DFT results

PBEsol run on Co in Fm-3m, in tension along [111], other stresses relaxed (remark: past the first instability in PBEsol) finished: total magnetic moment of the 1-atom cell at a tensile strain of 12.5% = 1.69 μB, total magnetic moment of the 1-atom cell at a tensile strain of 15% = 1.7 μB, total magnetic moment of the 1-atom cell at a tensile strain of 17.5% = 1.71 μB, total magnetic moment of the 1-atom cell at a tensile strain of 20% = 1.73 μB, total magnetic moment of the 1-atom cell at a tensile strain of 22.5% = 1.74 μB, total magnetic moment of the 1-atom cell at a tensile strain of 25% = 1.75 μB